- Pt2PdMg8 (#71): r²SCAN ρλ product along the least favorable axis 24.9 ×10⁻¹⁶ Ω m²
- SrPdAl2 (Cmcm): r²SCAN ρλ product along the least favorable axis 22.4 ×10⁻¹⁶ Ω m²